Computed values

RPBE//r²SCAN+rVV10 predicts that the removal of one surface atom as GeCl(g) on Ge(111), with one H on each top Ge atom, after replacing 2.4 H per nm² by Cl (1.25 nm² cell) (remark: not checked against measurements; an upper bound) has an energy cost of removal at the easiest site found, with any ligands abstracted from the surface of 3.46 eV. RPBE//r²SCAN+rVV10 gives the removal of one surface atom as SrCl2(g) on hydroxylated tetragonal SrTiO₃(001) (SrO termination, reconstructed) with Sr-Sr bridging OH and lattice OH, after adsorbing 3.3 HCl per nm² (A = 1.21 nm² per surface cell) (remark: not checked against measurements; a rebuilt layer, which a real surface needn't reach; an upper bound) an energy cost of removal at the easiest site found, with any ligands abstracted from the surface of 2.73 eV.